Computed values

With r2SCAN, we obtain for TaPdPt₂ (Pmmn, #59) a shear modulus of elasticity of 97 GPa and a Young modulus of 259 GPa.

Calculations on AgRhS₂ (P2₁/m, #11) with r2SCAN yield a shear modulus of elasticity of 25 GPa and a Young modulus of 70 GPa.

With r²SCAN+rVV10, we obtain for YPd₃Al₂ (P6₃/mmc, #194) a shear modulus of elasticity of 59 GPa and a Young modulus of 154 GPa.

With r²SCAN+U, we obtain for CaLaFeWO6 (P1) a shear modulus of elasticity of 56 GPa and a Young modulus of 151 GPa.

With r2SCAN, we obtain for Be₁₅TlGe₁₆P₃₂ (P-4, #81) a shear modulus of elasticity of 60 GPa and a Young modulus of 148 GPa.

With r2SCAN, we obtain for AlSbO4 (Pbcn) a shear modulus of elasticity of 150 GPa and a Young modulus of 371 GPa.

Calculations on TiNb₂C₂ (R-3m, #166) with r2SCAN yield a shear modulus of elasticity of 141 GPa and a Young modulus of 353 GPa.

Calculations on K₂PbIn₂O₆ (C2/m, #12) with r2SCAN yield a shear modulus of elasticity of 39 GPa and a Young modulus of 100 GPa.

Calculations on Cs₂Li₂P₂Se₆ (P2₁/c, #14) with r2SCAN yield a shear modulus of elasticity of 6 GPa and a Young modulus of 16 GPa.

Calculations on Sc₇Mg₅ (Cm, #8) with r2SCAN yield a shear modulus of elasticity of 26 GPa and a Young modulus of 66 GPa.

Calculations on Hf₃GaC₂ (P6₃/mmc, #194) with r2SCAN yield a shear modulus of elasticity of 131 GPa and a Young modulus of 312 GPa.

Calculations on CdHf₄N₃ (P6₃/mmc, #194) with r2SCAN yield a shear modulus of elasticity of 101 GPa and a Young modulus of 257 GPa.

With r2SCAN, we obtain for Zr6Sb2N (C2/m) a shear modulus of elasticity of 59 GPa and a Young modulus of 154 GPa.

With r2SCAN, we obtain for Hf₂CN (R-3m, #166) a shear modulus of elasticity of 196 GPa and a Young modulus of 469 GPa.

With r2SCAN, we obtain for CeNi₄Al (Cmmm, #65) a shear modulus of elasticity of 62 GPa and a Young modulus of 162 GPa.

Calculations on LaMnSb₂ (P4/nmm, #129) with r²SCAN+rVV10 yield a shear modulus of elasticity of 42 GPa and a Young modulus of 103 GPa.